Computed values

According to HISS+SOC, Cd2SSe4TeZn4 [P1, No. 1] (remark: doubtful: it includes the strain energy of another functional's geometry) has an energy relative to the composition-weighted average of CdZn2SSe2 and CdZn2TeSe2 in their Cm forms of 7.623 meV per atom.